DFT results

formula  symmetry  functional  lowest q = 0 optical phonon frequency ν_opt (minus sign if imaginary) [cm⁻¹]
Bi₄SnO₇  P3̄m1, No. 164  r2SCAN+rVV10  -172.8